Computed values

Within r²SCAN+rVV10, Y4AgTe3 (Cmmm) is found to have a 4d orbital population per Ag atom (occupied states) of 9.7, a DOS-weighted average of E − E$_{F}$ over occupied Ag 4d states of -5.36 eV, a 4d orbital population per Y atom (occupied states) of 2.2, a DOS-weighted average of E − E$_{F}$ over occupied Y 4d states of -2.62 eV, a 5s orbital population per Te atom (occupied states) of 1.6 and a DOS-weighted average of E − E$_{F}$ over occupied Te 5s states of -12.56 eV.

Within DFT (r2SCAN), Rh$_{4}$Zn$_{3}$As (#123) is found to have a 4p orbital population per As atom (occupied states) of 3.5 and a DOS-weighted average of E − E$_{F}$ over occupied As 4p states of -5.74 eV.

PbSnSe$_{2}$ (#123) was studied in r²SCAN+rVV10, where its 6s orbital population per Pb atom (occupied states) equals 1.9, its DOS-weighted average of E − E$_{F}$ over occupied Pb 6s states equals -8.05 eV, its 6p orbital population per Pb atom (occupied states) equals 1.6, its 5s orbital population per Sn atom (occupied states) equals 1.9, its DOS-weighted average of E − E$_{F}$ over occupied Sn 5s states equals -6.38 eV and its 5p orbital population per Sn atom (occupied states) equals 1.7.

Within r²SCAN+U, CuS$_{2}$O$_{7}$ (#2) is found to have a 3d orbital population per Cu atom (occupied states) of 9.1, a VBM-referenced center of mass of the occupied Cu 3d partial DOS of -2.95 eV, a 3p orbital population per S atom (occupied states) of 1.3, a VBM-referenced center of mass of the occupied S 3p partial DOS of -6.46 eV, a 2p orbital population per O atom (occupied states) of 4.9 and a VBM-referenced center of mass of the occupied O 2p partial DOS of -3.09 eV.

YAu$_{2}$Bi (#225) was studied in DFT (r2SCAN), where its 6p orbital population per Bi atom (occupied states) equals 3.5 and its DOS-weighted average of E − E$_{F}$ over occupied Bi 6p states equals -3.73 eV.

K$_{2}$FeS$_{2}$F (#164) was studied in DFT (r2SCAN), where its 3p orbital population per K atom (occupied states) equals 6.0, its VBM-referenced center of mass of the occupied K 3p partial DOS equals -13.81 eV, its 3d orbital population per Fe atom (occupied states) equals 6.1, its VBM-referenced center of mass of the occupied Fe 3d partial DOS equals -4.38 eV, its 3p orbital population per S atom (occupied states) equals 5.0 and its VBM-referenced center of mass of the occupied S 3p partial DOS equals -2.32 eV.

Within DFT (r2SCAN), Mg$_{2}$CrB$_{6}$ (#55) is found to have a 3d orbital population per Cr atom (occupied states) of 4.9, a DOS-weighted average of E − E$_{F}$ over occupied Cr 3d states of -2.83 eV, a 2p orbital population per B atom (occupied states) of 2.8 and a DOS-weighted average of E − E$_{F}$ over occupied B 2p states of -4.31 eV.

tetragonal Ac2PuN4 (actinium plutonium nitride) (I4/mmm, tetragonal) was studied in DFT (r2SCAN), where its 6d orbital population per Ac atom (occupied states) equals 1.2, its DOS-weighted average of E − E$_{F}$ over occupied Ac 6d states equals -3.01 eV, its 5f orbital population per Ac atom (occupied states) equals 0.4, its DOS-weighted average of E − E$_{F}$ over occupied Ac 5f states equals -2.65 eV, its 6d orbital population per Pu atom (occupied states) equals 1.7 and its DOS-weighted average of E − E$_{F}$ over occupied Pu 6d states equals -3.94 eV.

RbAu$_{2}$P (#63) was studied in r²SCAN+rVV10, where its 4p orbital population per Rb atom (occupied states) equals 6.0, its VBM-referenced center of mass of the occupied Rb 4p partial DOS equals -11.46 eV, its 5d orbital population per Au atom (occupied states) equals 9.7, its VBM-referenced center of mass of the occupied Au 5d partial DOS equals -3.88 eV, its 3p orbital population per P atom (occupied states) equals 4.1 and its VBM-referenced center of mass of the occupied P 3p partial DOS equals -3.17 eV.

Within DFT (r2SCAN), NaTl$_{2}$AgF$_{6}$ (#146) is found to have a 6s orbital population per Tl atom (occupied states) of 1.2, a VBM-referenced center of mass of the occupied Tl 6s partial DOS of -3.52 eV, a 6p orbital population per Tl atom (occupied states) of 0.5, a VBM-referenced center of mass of the occupied Tl 6p partial DOS of -3.82 eV, a 4d orbital population per Ag atom (occupied states) of 9.9 and a VBM-referenced center of mass of the occupied Ag 4d partial DOS of -0.63 eV.

SrYZn$_{2}$ (#123) was studied in DFT (r2SCAN), where its 4d orbital population per Y atom (occupied states) equals 2.7, its DOS-weighted average of E − E$_{F}$ over occupied Y 4d states equals -1.65 eV, its 3d orbital population per Zn atom (occupied states) equals 10 and its DOS-weighted average of E − E$_{F}$ over occupied Zn 3d states equals -7.20 eV.

Within DFT (r2SCAN), LiYbW$_{2}$O$_{8}$ (#13) is found to have a 2p orbital population per O atom (occupied states) of 4.8 and a VBM-referenced center of mass of the occupied O 2p partial DOS of -2.39 eV.

Within DFT (r2SCAN), AgAl$_{2}$O$_{2}$(PO$_{4}$) (#15) is found to have a 2p orbital population per O atom (occupied states) of 5.1 and a VBM-referenced center of mass of the occupied O 2p partial DOS of -3.58 eV.

CsAs2Te (P21/m) was studied in r²SCAN+rVV10, where its 5s orbital population per Te atom (occupied states) equals 1.8, its VBM-referenced center of mass of the occupied Te 5s partial DOS equals -9.78 eV, its 5p orbital population per Te atom (occupied states) equals 4.7 and its VBM-referenced center of mass of the occupied Te 5p partial DOS equals -1.09 eV.

cubic PrPd3S4 (praseodymium palladium sulfide) (Pm-3n, cubic) was studied in DFT (r2SCAN), where its 5d orbital population per Pr atom (occupied states) equals 1.9, its 4d orbital population per Pd atom (occupied states) equals 9.0, its DOS-weighted average of E − E$_{F}$ over occupied Pd 4d states equals -3.15 eV, its 3p orbital population per S atom (occupied states) equals 4.5 and its DOS-weighted average of E − E$_{F}$ over occupied S 3p states equals -4.23 eV.

Within r²SCAN+U, CrSnIrO$_{6}$ (#102) is found to have a 5d orbital population per Ir atom (occupied states) of 6.4, a VBM-referenced center of mass of the occupied Ir 5d partial DOS of -3.83 eV, a 2p orbital population per O atom (occupied states) of 4.9 and a VBM-referenced center of mass of the occupied O 2p partial DOS of -3.84 eV.